{"formula": "carbon", "sg": "Fd-3m", "case": "substitutional hafnium impurity (Hf_C), minimum-energy configuration at every charge state", "xc": "r2SCAN meta-GGA", "lowest diagonal component of the elastic dipole tensor in its principal axes, for charge state -1 and a Fermi level at the valence band edge (positive if it swells the crystal) [eV]": 39.6, "intermediate principal double-force moment of the defect (elastic dipole, positive = expansive), charge -1, Fermi level at the top of the valence band [eV]": 50.7, "P_1 in the -1 charge state for E_F = E_v (elastic dipole principal values ordered P_1 ≥ P_2 ≥ P_3, positive for dilatation of the crystal) [eV]": 50.7}
{"formula": "decomposition of surface-bound HCOOH to surface-bound HCOO and H on Mo(110) with 2.9 coadsorbed (CH3)3CN per nm²", "case": "surface cell area 1.75 nm²", "xc": "rev-vdW-DF2", "remark": "not checked against measurements", "reaction energy relative to isolated adsorbed species, without coadsorbate interactions [eV]": -1.45}